Computed values

Fe<sub>2</sub>CoPt<sub>2</sub>Mn<sub>3</sub> (space group C2/m) was studied in DFT (PBE), where its average distance from Mn to its 12 nearest neighbors equals 2.678 Å.